First-principles data

## InP(100)-(2×2), ending in P dimers with one H each, etch step *In + *PH + HF(g) + H2O(g) → *In-F + *PH-H + H2O(g) (HF splitting its H-F bond over In and PH, with H2O as the proton's relay), lateral cell area of 1.39 nm²
r²SCAN+rVV10 results
remark: not checked against measurements
activation energy from the adsorbed state: 0.79 eV
transition state energy with respect to the separated reactants: -0.30 eV
transition-state energy relative to the adsorbed products: 0.88 eV

## Ag(111) at zero adsorbate coverage, etch step SF6(g) → 3 F (each on 2 Ag) + SF3 (near the surface, with no covalent bond to it), where the SF3 is held as a cation (SF6 breaking its S-F bond), lateral cell area of 1.15 nm²
RPBE//r²SCAN+rVV10 results
remark: not checked against measurements; a structure isn't fully relaxed
activation energy from the adsorbed state: 0.41 eV
transition state energy with respect to the separated reactants: 0.58 eV
reverse barrier: 1.33 eV
maximum energy climb along the reaction path, from any state to a later one: 0.58 eV

## Cu₂O(100) surface bearing 5.6 bridging OH groups per nm², representing the native oxide of copper, reaction [C6H6N]* + MoCl5 → Cl* + [C6H6N]MoCl4 at a full inhibitor layer of aniline (bound by aniline + OH* → C6H6N* + H2O; 4.2 per nm²), lateral cell area: 1.43 nm²
rev-vdW-DF2//r²SCAN+rVV10 results
remark: not checked against measurements; a surface atom is drawn up, over an unknown barrier; from a constrained structure, not a true saddle; its electronic state is in doubt; the adsorbed precursor is ionized, so this holds only at about one per cell
activation barrier from the adsorbed state: 2.33 eV

## H-passivated GaN(0001̄), except at the reaction site, reaction CH3* + H* → CH4(g) (recombinative desorption) at two neighbouring top atoms (N-CH3 and N-H), H-covered to 0.75 monolayer, 1.05 nm² periodic surface cell
HSE06-D3(BJ)//r²SCAN+rVV10 results
remark: r2SCAN+rVV10 missed its lab check on barriers; a higher saddle may lie on the way; a spin crossing wasn't calculated; the saddle covers only part of the step
forward reaction barrier, E_a,fwd: 4.25 eV

## otherwise H-passivated Si(110) surface, reaction SiH2Cl2(g) → SiHCl2* + H* (dissociative adsorption) at two bonded surface atoms (bare Si and bare Si), 1.25 nm² slab cell
r²SCAN+rVV10 results
remark: this method missed its lab check on barriers
activation energy from the adsorbed state: 0.27 eV
E_TS relative to separated reactants: -0.13 eV
reverse barrier: 2.32 eV
overall barrier height, largest energy difference between any state and a later, higher one: 0.27 eV

## α-cristobalite SiO₂(101) with 4.9 Q3 silanols (single Si-OH) per nm², reaction Hf-O-H* + Zr(NMe2)4 → Hf-O-Zr(NMe2)3* + HNMe2 (next cycle's ligand exchange; following O-H* + HfCl4 → O-HfCl3* + HCl and then O-HfCl3* + H2O → O-HfCl2(OH)* + HCl and then O-HfCl2(OH)* + H2O → O-HfCl(OH)2* + HCl and then O-HfCl(OH)2* + H2O → O-Hf(OH)3* + HCl; the grafted Hf is bonded to one O and one OH of the surface), 1.63 nm² slab cell
HSE06-D3(BJ)//r²SCAN+rVV10 results
remark: r2SCAN+rVV10 missed its lab check on barriers
activation energy from the adsorbed state: 0.20 eV
E_TS relative to separated reactants: -1.83 eV
energy barrier of the reverse surface reaction, from adsorbed products: 0.98 eV
overall reaction barrier, maximum energy rise from any state to a subsequent state, including product desorption: 1.32 eV

## Ge(100)-(2×1) with one OH and one H per dimer, all OH on the same side of the dimer row, reaction O-H* + Ti(OiPr)4 → O-Ti(OiPr)3* + iPrOH (first ligand exchange), 1.28 nm² slab cell
r²SCAN+rVV10 results
remark: this method missed its lab check on barriers; crowded by its periodic images
activation energy from the adsorbed state: 0.31 eV
E_TS relative to separated reactants: -0.99 eV
energy barrier of the reverse surface reaction, from adsorbed products: 0.41 eV

## otherwise H-covered 4H-SiC(000-1) with bilayer steps, reaction Cl* + H* → HCl(g) (recombinative desorption) at an atom of a step's edge and a top atom bonded to it (Si-Cl and C-H), 2.62 nm² cell
RPBE//r²SCAN+rVV10 results
remark: r2SCAN+rVV10 missed its lab check on barriers; the saddle may be that of another motion
forward reaction barrier, E_a,fwd: 3.34 eV
energy barrier of the reverse surface reaction, from adsorbed products: 0.02 eV
overall reaction barrier, maximum energy rise from any state to a subsequent state, including product desorption: 3.34 eV